At the DFT (PBEsol) level, neutral antisite iron on the chromium sublattice (Fe_Cr) in iron chromium sulfide (FeCr2S4) (space group Fd-3m) (cell size N_atoms = 28) shows an average displacement of first-nearest-neighbor atoms away from the defect site of -0.007 Å and a maximum displacement of a host atom from its unrelaxed position of 0.035 Å.
According to DFT (PBEsol), a neutral missing scandium atom (V_Sc) (site 1 of 2) in yttrium scandium indium nitride (YSc2InN4) (space group I-4m2) (biaxial ε∥ = +2.25% on (001), 32 atoms/cell) has an average displacement of first-nearest-neighbor atoms away from the defect site of 0.198 Å and a maximum displacement of a host atom from its unrelaxed position of 0.201 Å.
According to DFT (PBEsol), a neutral missing palladium atom (V_Pd) (site 1 of 2) in Pd-Cu compound Pd3Cu (space group I4/mmm) (cell size N_atoms = 32) has an average displacement of first-nearest-neighbor atoms away from the defect site of -0.042 Å and a maximum displacement of a host atom from its unrelaxed position of 0.083 Å.
At the DFT (PBEsol) level, neutral antisite tin on the germanium sublattice (Sn_Ge) (site 1 of 3) in SnGe3Si2N8 (space group Pm) (cell size N_atoms = 28) shows an average displacement of first-nearest-neighbor atoms away from the defect site of 0.132 Å and a maximum displacement of a host atom from its unrelaxed position of 0.185 Å.
At the DFT (r2SCAN) level, a neutral missing titanium atom (V_Ti) (site 1 of 2) in titanium niobium nitride (Ti4NbN5) (space group C2/m) (cell size N_atoms = 30) shows an average displacement of first-nearest-neighbor atoms away from the defect site of 0.074 Å and a maximum displacement of a host atom from its unrelaxed position of 0.152 Å.
At the DFT (PBEsol) level, a neutral missing silicon atom (V_Si) in ordered Ge0.5Si0.5O2 (space group Cmmm) (cell size N_atoms = 48) shows an average displacement of first-nearest-neighbor atoms away from the defect site of 0.133 Å and a maximum displacement of a host atom from its unrelaxed position of 0.206 Å.
According to DFT (r2SCAN), a neutral missing germanium atom (V_Ge) (next to 3 Ge and 1 Si) in Ge3Si2C (space group P3m1) (cell size N_atoms = 24) has an average displacement of first-nearest-neighbor atoms away from the defect site of -0.193 Å and a maximum displacement of a host atom from its unrelaxed position of 0.232 Å.
According to DFT (PBEsol), a neutral Ti-on-Hf antisite in HfTi2N3 (space group P-3m1) (24-atom cell) has an average displacement of first-nearest-neighbor atoms away from the defect site of -0.033 Å and a maximum displacement of a host atom from its unrelaxed position of 0.040 Å.
At the DFT (PBEsol) level, a neutral Zn vacancy in wurtzite ZnO (space group P63mc) (36-atom cell) shows an average displacement of first-nearest-neighbor atoms away from the defect site of 0.198 Å and a maximum displacement of a host atom from its unrelaxed position of 0.282 Å.
According to DFT (PBE), a neutral missing sulfur atom (V_S) in NaCrSSe (space group R3m) (cell size N_atoms = 28) has an average displacement of first-nearest-neighbor atoms away from the defect site of 0.164 Å and a maximum displacement of a host atom from its unrelaxed position of 0.166 Å.
At the DFT (r2SCAN) level, a neutral missing phosphorus atom (V_P) (site 5 of 6) in indium gallium aluminum phosphide (In3Ga2AlP6) (space group P3m1) (cell size N_atoms = 36) shows an average displacement of first-nearest-neighbor atoms away from the defect site of -0.269 Å and a maximum displacement of a host atom from its unrelaxed position of 0.317 Å.
According to PBE+D3(BJ), a neutral Ga vacancy (site 1 of 4) in Ga4Se3S (space group P3m1) (32-atom cell) has an average displacement of first-nearest-neighbor atoms away from the defect site of -0.301 Å and a maximum displacement of a host atom from its unrelaxed position of 1.413 Å.
According to DFT (r2SCAN), a neutral missing ruthenium atom (V_Ru) in ruthenium palladium silicide (RuPdSi4) (space group R-3m) (cell size N_atoms = 24) has an average displacement of first-nearest-neighbor atoms away from the defect site of -0.183 Å and a maximum displacement of a host atom from its unrelaxed position of 1.408 Å.
At the DFT (PBE) level, a neutral missing nickel atom (V_Ni) in β1-Ni3Si (cell size N_atoms = 32) shows an average displacement of first-nearest-neighbor atoms away from the defect site of -0.036 Å and a maximum displacement of a host atom from its unrelaxed position of 0.056 Å.
At the DFT (r2SCAN) level, a neutral missing silicon atom (V_Si) (site 5 of 9) in ordered Sn0.1Si0.9 (space group Cm) (cell size N_atoms = 30) shows an average displacement of first-nearest-neighbor atoms away from the defect site of -0.173 Å and a maximum displacement of a host atom from its unrelaxed position of 0.416 Å.
According to PBE+D3(BJ), a neutral missing sulfur atom (V_S) in WMoS2Se2 (space group P-6m2) (-1.5% biaxial strain in the (0001) plane of the ordered structure, 24-atom supercell) has an average displacement of first-nearest-neighbor atoms away from the defect site of -0.043 Å and a maximum displacement of a host atom from its unrelaxed position of 0.050 Å.
According to DFT (PBEsol), a neutral missing hafnium atom (V_Hf) (site 1 of 3) in ordered Hf0.75Zr0.25O2 (space group P1) (cell size N_atoms = 36) has an average displacement of first-nearest-neighbor atoms away from the defect site of 0.202 Å and a maximum displacement of a host atom from its unrelaxed position of 0.643 Å.
At the DFT (PBEsol) level, neutral antisite cobalt on the aluminum sublattice (Co_Al) (14-fold site) in Ru-Co-Al compound RuCo3Al4 (space group P4/mmm) (cell size N_atoms = 32) shows an average displacement of first-nearest-neighbor atoms away from the defect site of -0.015 Å and a maximum displacement of a host atom from its unrelaxed position of 0.044 Å.
According to DFT (r2SCAN), neutral antisite hafnium on the zirconium sublattice (Hf_Zr) in Hf2ZrCN2 (space group P3m1) (cell size N_atoms = 24) has an average displacement of first-nearest-neighbor atoms away from the defect site of -0.023 Å and a maximum displacement of a host atom from its unrelaxed position of 0.028 Å.
At the DFT (PBE) level, a neutral missing rubidium atom (V_Rb) in rubidium yttrium sulfide (RbYS2) (space group R-3m) (cell size N_atoms = 28) shows an average displacement of first-nearest-neighbor atoms away from the defect site of 0.030 Å and a maximum displacement of a host atom from its unrelaxed position of 0.124 Å.
According to DFT (PBE), a neutral missing sulfur atom (V_S) (5-fold site) in covellite CuS (cell size N_atoms = 36) has an average displacement of first-nearest-neighbor atoms away from the defect site of -0.460 Å and a maximum displacement of a host atom from its unrelaxed position of 0.603 Å.
At the DFT (PBEsol) level, a neutral missing molybdenum atom (V_Mo) in tantalum tungsten molybdenum nitride (TaWMoN3) (space group P3m1) (cell size N_atoms = 24) shows an average displacement of first-nearest-neighbor atoms away from the defect site of 0.034 Å and a maximum displacement of a host atom from its unrelaxed position of 0.093 Å.
At the DFT (PBEsol) level, a neutral missing aluminum atom (V_Al) (2-fold site) in Ca-Co-Au-Al compound CaCoAuAl9 (space group P-6m2) (cell size N_atoms = 24) shows an average displacement of first-nearest-neighbor atoms away from the defect site of -0.061 Å and a maximum displacement of a host atom from its unrelaxed position of 0.154 Å.
According to DFT (PBEsol), a neutral missing aluminum atom (V_Al) (site 3 of 4) in ordered Ga0.2Al0.8P (space group Cm) (cell size N_atoms = 30) has an average displacement of first-nearest-neighbor atoms away from the defect site of -0.118 Å and a maximum displacement of a host atom from its unrelaxed position of 0.148 Å.
At the DFT (r2SCAN) level, neutral antisite mercury on the cadmium sublattice (Hg_Cd) (site 2 of 4) in Cd4Hg2S3Se3 (space group P3m1) (cell size N_atoms = 36) shows an average displacement of first-nearest-neighbor atoms away from the defect site of 0.021 Å and a maximum displacement of a host atom from its unrelaxed position of 0.025 Å.
According to DFT (r2SCAN), a neutral missing vanadium atom (Va_V) in tantalum vanadium boride (Ta2VB6) (space group R-3m) (cell size N_atoms = 36) has an average displacement of first-nearest-neighbor atoms away from the defect site of -0.030 Å and a maximum displacement of a host atom from its unrelaxed position of 0.032 Å.
According to r2SCAN+rVV10, neutral antisite tungsten on the selenium sublattice (W_Se) (next to 3 W) in TaWS2Se2 (space group P3m1) (cell size N_atoms = 24) has an average displacement of first-nearest-neighbor atoms away from the defect site of -0.179 Å and a maximum displacement of a host atom from its unrelaxed position of 0.194 Å.
According to DFT (PBEsol), a neutral missing iron atom (V_Fe) in iron boride (Fe2B) (space group I4/mcm) (cell size N_atoms = 24) has an average displacement of first-nearest-neighbor atoms away from the defect site of -0.035 Å and a maximum displacement of a host atom from its unrelaxed position of 0.152 Å.
At the DFT (PBE) level, a neutral missing cadmium atom (V_Cd) in cadmium tantalum oxide (Cd2Ta2O7) (space group Fd-3m) (cell size N_atoms = 44) shows an average displacement of first-nearest-neighbor atoms away from the defect site of 0.413 Å and a maximum displacement of a host atom from its unrelaxed position of 0.415 Å.
At the DFT (PBE) level, neutral antisite zinc on the cadmium sublattice (Zn_Cd) (next to 1 S and 3 Se) in Cd3ZnS2Se2 (space group P3m1) (cell size N_atoms = 32) shows an average displacement of first-nearest-neighbor atoms away from the defect site of -0.149 Å and a maximum displacement of a host atom from its unrelaxed position of 0.185 Å.
At the DFT (PBEsol) level, a neutral missing tin atom (V_Sn) in potassium tin oxide (K2SnO3) (space group Pnma) (cell size N_atoms = 24) shows an average displacement of first-nearest-neighbor atoms away from the defect site of 0.524 Å and a maximum displacement of a host atom from its unrelaxed position of 1.745 Å.
At the DFT (PBE) level, a neutral missing silicon atom (V_Si) (next to 4 Si) in Si2C (space group Imm2) (cell size N_atoms = 30) shows an average displacement of first-nearest-neighbor atoms away from the defect site of -0.180 Å and a maximum displacement of a host atom from its unrelaxed position of 0.396 Å.